SnGe4SeTe4(11-20) (space group R3m), 6.3 Å thick film by LDA => IP 5.21 eV
MgAgAs-type PtTiGe(110), 4.2 Å thick film by r²SCAN => IP 4.32 eV